First-principles data

| crystal | system | method | remark | result |
|---|---|---|---|---|
| diamond(100)-(2×1), with one H on each dimer atom | recoil ejection of H from the surface, kick along the outward normal to the H atom, which has 1 H-C bond to the surface and is outermost, 1.01 nm² cell at 0 K | r2SCAN molecular dynamics | this method missed its lab check on differences between elements' cohesive energies | recoil energy threshold 4.78 eV; recoil threshold energy normalised by the frozen-atom removal energy 1.04 |
| lone Pd adatom at a square-microfaceted A step on Au(111) | - | transition-state theory on r2SCAN+rVV10 | this method missed its lab check on barriers | interlayer mass-transport rate per path, hopping mechanism, downward, at 25 °C 270 s⁻¹; interlayer mass-transport rate per path, hopping mechanism, downward, at 100 °C 27000 s⁻¹; interlayer mass-transport rate per path, hopping mechanism, downward, at 250 °C 5e+06 s⁻¹; interlayer mass-transport rate per path, hopping mechanism, downward, at 400 °C 9.1e+07 s⁻¹ |
| pre-reaction complex of the gas-phase ligand exchange Sn(CH3)Cl + Al(CH3)3 → Sn(CH3)2 + Al(CH3)2Cl | singlet | PBE0-D3(BJ)//ωB97X-D3(BJ) | not checked against measurements | 298 K enthalpy referenced to the isolated reactants -47.0 kJ mol⁻¹ |
| Si3H8* → SiH3SiHSiH3* + H* step on PtSi(011) with Si termination, axes b < a < c, and 5.1 F per nm² preadsorbed | 1.58 nm² cell | r2SCAN+rVV10//rev-vdW-DF2 | the same calculation in rev-vdW-DF2 missed its lab check on clean surfaces' barriers; it may split as it lands | barrier height from the adsorbed reactant to the transition state 0.39 eV |